First-principles data

non-crystalline InGaZnO4, In atom (bonded to 5 O; 3.59 Å from the defect) at an O vacancy (charge +2; the missing O was bonded to 2 In, 1 Ga and 1 Zn; nearest metals In at 2.3 Å, In at 2.3 Å, Zn at 2.5 Å, Ga at 2.9 Å and Ga at 3.2 Å); DFT (r2SCAN) (remark: not checked against measurements; a learned potential made the glass; without the cell's charged background, about 0.2 eV higher per unit of positive charge; with the core hole its sign may differ); ΔE_B(In 1s, initial state) with respect to the pristine-film In average: 0.17 eV; In 1s binding energy shift without final-state effects, relative to the same atom in the absence of the defect: 0.07 eV